With SevenNet-l3i5 (machine-learned potential), we obtain for neutral aluminum on the arsenic site in tetragonal Al2AsSb (P-4m2, #115) (32-atom cell, from the pure elements) a defect formation enthalpy ΔHf of 2.15 eV.

With DFT (LDA), we obtain for a neutral oxygen-site vacancy (site 4 of 6) in tetragonal Pb3ZrTi2O9 (P4mm, #99) (30-atom cell, from the pure elements) (remark: doubtful: it includes the strain energy of another functional's geometry) a defect formation enthalpy ΔHf of 5.57 eV.

Calculations on a neutral tellurium-site vacancy (next to 4 Hf) in a sheet of HfTe3 (32-atom cell, Hf-rich) with DFT (r2SCAN) (remark: doubtful: it includes the strain energy of another functional's geometry) yield a defect formation enthalpy ΔHf of 0.93 eV.

Calculations on a neutral sulfur-site vacancy (site 1 of 5) in trigonal Sn4S5Se3 (P3m1, #156) (36-atom cell, from the pure elements) with DFT (LDA) yield a defect formation enthalpy ΔHf of 1.63 eV.

With BLYP, we obtain for a neutral oxygen-site vacancy (3-fold site) in monoclinic ZrO2 (24-atom cell, Zr-rich) a defect formation enthalpy ΔHf of 0.83 eV.

Calculations on a neutral hafnium-site vacancy (next to 3 Se and 3 Te) in trigonal Hf2SeTe3 (P3m1, #156) (24-atom cell, from the pure elements) with SevenNet-0 (machine-learned potential) (remark: doubtful: it includes the strain energy of another functional's geometry) yield a defect formation enthalpy ΔHf of 3.62 eV.

With DFT (r2SCAN), we obtain for a neutral germanium-site vacancy (4-fold site) in rhombohedral Ge5SiN8 (R-3m, #166) (28-atom cell, from the pure elements) (remark: doubtful: it includes the strain energy of another functional's geometry) a defect formation enthalpy ΔHf of 8.65 eV.

Calculations on a neutral Mo-on-Se antisite (site 3 of 7) in W3MoSe7Te (Cm) (24-atom cell, from the pure elements) with r²SCAN+rVV10 (remark: doubtful: it includes the strain energy of another functional's geometry) yield a defect formation enthalpy ΔHf of 5.10 eV.

With MACE-MPA-0 (machine-learned potential), we obtain for a neutral Si vacancy (site 3 of 3) in SnSi5Ge6 (Pmm2) (24-atom cell, from the pure elements) a defect formation enthalpy ΔHf of 2.12 eV.

Calculations on a neutral hydrogen interstitial defect in trigonal Si3Ge2Sn (P3m1, #156) (24-atom cell, from the pure elements) with PET-OMat-S (machine-learned potential) yield a defect formation enthalpy ΔHf of 1.00 eV.

Calculations on a neutral Ta interstitial in TaNbC2 (P-6m2) (32-atom cell, from the pure elements) with DFT (PBEsol) yield a defect formation enthalpy ΔHf of 4.64 eV.

With PBE+D3(BJ), we obtain for a neutral sulfur-site vacancy (site 2 of 6) in trigonal Mo4S6SeTe (P3m1, #156) (36-atom cell, from the pure elements) a defect formation enthalpy ΔHf of 3.39 eV.

Calculations on a neutral tellurium-site vacancy in tetragonal KInTe2 (I4/mcm, #140) (32-atom cell, from the pure elements) with PET-OMat-S (machine-learned potential) yield a defect formation enthalpy ΔHf of 1.83 eV.

With r²SCAN+D4, we obtain for a neutral copper interstitial defect in monoclinic Cd3Hg2S4Se (Cm, #8) (30-atom cell, from the pure elements) (remark: doubtful: it includes the strain energy of another functional's geometry) a defect formation enthalpy ΔHf of 1.00 eV.

Calculations on a neutral calcium-site vacancy in anhydrite II (CaSO4) (48-atom cell, from the pure elements) with DFT (PBEsol) yield a defect formation enthalpy ΔHf of 11.14 eV.

Calculations on a neutral silicon-site vacancy (site 2 of 8) in monoclinic Si8Ge7Sn (Cm, #8) (48-atom cell, from the pure elements) with DFT (PBE) yield a defect formation enthalpy ΔHf of 0.49 eV.

Calculations on neutral sulfur on the cobalt site in thiospinel ZnCo2S4 (28-atom cell, from the pure elements) with DFT (PBE) yield a defect formation enthalpy ΔHf of 3.24 eV.

With DFT (LDA), we obtain for a neutral niobium-site vacancy in a sheet of PdNb2S6 (27-atom cell, from the pure elements) (remark: doubtful: it includes the strain energy of another functional's geometry) a defect formation enthalpy ΔHf of 6.56 eV.

Calculations on a neutral molybdenum-site vacancy in hexagonal WMoO2S2 (P-6m2, #187) (24-atom cell, from the pure elements) with vdW-DF-C09 (remark: doubtful: it includes the strain energy of another functional's geometry) yield a defect formation enthalpy ΔHf of 4.85 eV.

Calculations on a neutral nickel-site vacancy (site 1 of 3) in monoclinic CoNi3Si4 (Pm, #6) (32-atom cell, from the pure elements) with DFT (r2SCAN) (remark: doubtful: it includes the strain energy of another functional's geometry) yield a defect formation enthalpy ΔHf of 2.19 eV.

With DFT (PBEsol), we obtain for a neutral C-on-Si antisite (site 2 of 2) in PbSi2C3 (P63mc) (36-atom cell, from the pure elements) a defect formation enthalpy ΔHf of 4.64 eV.

Calculations on a neutral silicon-site vacancy (site 1 of 5) in monoclinic Ti8Si7Ge (P2/m, #10) (32-atom cell, from the pure elements) with DFT (r2SCAN) yield a defect formation enthalpy ΔHf of 2.02 eV.

Calculations on a neutral In vacancy in Zr2InC MAX phase (P63/mmc) (32-atom cell, from the pure elements) with DFT (PBEsol) yield a defect formation enthalpy ΔHf of 2.81 eV.

Calculations on a neutral silver-site vacancy in tetragonal AgI (I-4m2, #119) (under +3% of biaxial strain in the (001) plane, 32-atom cell, Ag-rich) with DFT (r2SCAN) (remark: doubtful: it includes the strain energy of another functional's geometry) yield a defect formation enthalpy ΔHf of 0.84 eV.